[ωB97M-V//ωB97X-D3(BJ)] gas-phase dissociative electron attachment e⁻ + CoCp(C2Me2)(CO) → Co(C2Me2)(CO) + Cp⁻, C2Me2: 2-butyne (remark: not checked against measurements; the double hybrid and the other functionals disagree): reaction threshold energy from thermochemistry at 0 K = 1.18 eV
[r2SCAN-D4//ωB97X-D3(BJ)] gas-phase dissociative electron attachment e⁻ + NbPhF4 → NbF4⁻ + Ph (remark: not checked against measurements): reaction threshold energy from thermochemistry at 0 K = 1.48 eV
[ωB97M-V//ωB97X-D3(BJ)] gas-phase ion-pair formation e⁻ + MoCl5(OSiMe3) → MoCl5⁻ + OSiMe3⁺ (rearranged) + e⁻ (remark: not checked against measurements; far from the other functionals): reaction threshold energy from thermochemistry at 0 K = 3.86 eV
[r2SCAN-D4//ωB97X-D3(BJ)] gas-phase dissociative electron attachment e⁻ + ScCp2Br → ScCpBr + Cp⁻ (remark: not checked against measurements): reaction threshold energy from thermochemistry at 0 K = 2.40 eV
[CCSD(T)//ωB97X-D3(BJ)] Zr(iPr)Cl₃ + e⁻ → ZrCl₃ + (CH3)2CH⁻ (gas phase) (remark: not checked against measurements): reaction threshold energy from thermochemistry at 0 K = 2.98 eV
[CCSD(T)//ωB97X-D3(BJ)] gas-phase dissociative ionization e⁻ + BMe2(dmp) → BMe(dmp) + CH3⁺ + 2 e⁻, dmp: 3-dimethylaminopropyl (remark: not checked against measurements): reaction threshold energy from thermochemistry at 0 K = 13.86 eV
[ωB97M-V//ωB97X-D3(BJ)] gas-phase dissociative ionization e⁻ + W(NtBu)2(NMe2)2 → W(NtBu)2(NMe2) + NMe2⁺ (rearranged) + 2 e⁻ (remark: not checked against measurements): reaction threshold energy from thermochemistry at 0 K = 9.38 eV
[r2SCAN-D4//ωB97X-D3(BJ)] gas-phase dissociative electron attachment e⁻ + YH(NEtMe)2 → YH(NEtMe)⁻ + NEtMe (remark: not checked against measurements): reaction threshold energy from thermochemistry at 0 K = 2.88 eV
[ωB97M-V//ωB97X-D3(BJ)] the gas-phase dissociative ionization e⁻ + CoFCl(tmeda) → CoFCl + tmeda⁺ + 2 e⁻, tmeda: tetramethylethylenediamine (remark: not checked against measurements): reaction threshold energy from thermochemistry at 0 K = 9.51 eV
[CCSD(T)//ωB97X-D3(BJ)] the gas-phase ion-pair formation e⁻ + RhCp(N2) → Rh(N2)⁺ + Cp⁻ + e⁻ (remark: not checked against measurements; some of this molecule's thresholds have a large triples correction; a ground state's spin is unsure): reaction threshold energy from thermochemistry at 0 K = 8.84 eV
[PBE0-D3(BJ)//ωB97X-D3(BJ)] gas-phase dissociative ionization e⁻ + InCl2(SMe) → InCl2 + SMe⁺ (rearranged) + 2 e⁻ (remark: not checked against measurements): reaction threshold energy from thermochemistry at 0 K = 10.71 eV
[CCSD(T)//ωB97X-D3(BJ)] the gas-phase dissociative ionization e⁻ + Se(NH2)(OtBu) → Se(NH2) + OtBu⁺ (rearranged) + 2 e⁻ (remark: not checked against measurements): reaction threshold energy from thermochemistry at 0 K = 8.33 eV
[r2SCAN-D4//ωB97X-D3(BJ)] gas-phase dissociative electron attachment e⁻ + VH(vinyl)3 → V(vinyl)3 + H⁻ (remark: not checked against measurements): reaction threshold energy from thermochemistry at 0 K = 1.42 eV
[B2GP-PLYP-D3(BJ)//ωB97X-D3(BJ)] CF₃⁻ formation from Co(CF₃)(CO)₃ by gas-phase DEA with loss of neutral Co(CO)₃ (remark: not checked against measurements; the double hybrid and the other functionals disagree; a ground state's spin is unsure; spin-contaminated): reaction threshold energy from thermochemistry at 0 K = 1.27 eV
[PBE0-D3(BJ)//ωB97X-D3(BJ)] gas-phase dissociative ionization e⁻ + Mg(NMe2) → Mg + NMe2⁺ (rearranged) + 2 e⁻ (remark: not checked against measurements): reaction threshold energy from thermochemistry at 0 K = 7.12 eV
[CCSD(T)//ωB97X-D3(BJ)] gas-phase ion-pair formation e⁻ + GaCl2(NEtMe) → GaCl(NEtMe)⁺ + Cl⁻ + e⁻ (remark: not checked against measurements): reaction threshold energy from thermochemistry at 0 K = 7.80 eV
[PBE0-D3(BJ)//ωB97X-D3(BJ)] the gas-phase dissociative ionization e⁻ + Ru(CO)2(tBu-dad) → Ru(CO)2 + tBu-dad⁺ + 2 e⁻, tBu-dad: 1,4-di-tert-butyl-1,4-diazabutadiene (remark: not checked against measurements; a ground state's spin is unsure): reaction threshold energy from thermochemistry at 0 K = 11.09 eV
[PBE0-D3(BJ)//ωB97X-D3(BJ)] the gas-phase dissociative ionization e⁻ + Mg(NH2)(NHtBu) → Mg(NH2) + NHtBu⁺ (rearranged) + 2 e⁻ (remark: not checked against measurements): reaction threshold energy from thermochemistry at 0 K = 8.06 eV
[r2SCAN-D4//ωB97X-D3(BJ)] gas-phase ion-pair formation e⁻ + CrO2Et2 → CrO2Et⁻ (rearranged) + C2H5⁺ + e⁻ (remark: not checked against measurements; the double hybrid and the other functionals disagree): reaction threshold energy from thermochemistry at 0 K = 8.26 eV
[PBE0-D3(BJ)//ωB97X-D3(BJ)] the gas-phase ion-pair formation e⁻ + YCl2(NiPr2) → YCl2⁻ + NiPr2⁺ (rearranged) + e⁻ (remark: not checked against measurements): reaction threshold energy from thermochemistry at 0 K = 7.09 eV
[PBE0-D3(BJ)//ωB97X-D3(BJ)] gas-phase dissociative ionization e⁻ + CoEt(CO)4 → CoEt(CO)3⁺ + CO + 2 e⁻ (remark: not checked against measurements; the double hybrid and the other functionals disagree): reaction threshold energy from thermochemistry at 0 K = 8.07 eV
[PBE0-D3(BJ)//ωB97X-D3(BJ)] gas-phase dissociative ionization e⁻ + Sc(NH2)(NEtMe)2 → Sc(NH2)(NEtMe)⁺ (rearranged) + NEtMe + 2 e⁻ (remark: not checked against measurements): reaction threshold energy from thermochemistry at 0 K = 8.81 eV
[CCSD(T)//ωB97X-D3(BJ)] gas-phase dissociative ionization e⁻ + B(CH2Ph)Cl2 → BCl2⁺ + CH2Ph + 2 e⁻ (remark: not checked against measurements): reaction threshold energy from thermochemistry at 0 K = 11.32 eV
[ωB97M-V//ωB97X-D3(BJ)] gas-phase dissociative ionization e⁻ + Zr(GeH3)(NMe2)3 → Zr(NMe2)3⁺ + GeH3 + 2 e⁻ (remark: not checked against measurements): reaction threshold energy from thermochemistry at 0 K = 8.09 eV